Task: estimate the HSE06 result for an O vacancy with added F near the interface of amorphous Al2O3 on amorphous SiO2 (2.1 Å into the amorphous Al2O3 from interface 1) (remark: one site in one model; the glass itself may hold the carrier; includes a wider rearrangement of the stack; this method missed its lab check).
Answer: transition level above valence band of amorphous Al2O3 (+1/-1) 4.61 eV